At the DFT (r2SCAN) level, Pt replacing Ni (PtNi) in Ni4P4Ti5 (P-1) (1 in 8) shows a near-Fermi-level density of states (DOS, window half-width ≈ 0.4 eV) of 0.636 states/eV per atom.
At the DFT (r2SCAN) level, a neutral vacancy on the Au sublattice (VAu) (site 1 of 3) in Au5GeZn4 (P4/mmm) (40-atom cell) shows a near-Fermi-level density of states (DOS, window half-width ≈ 0.4 eV) of 0.244 states/eV per atom.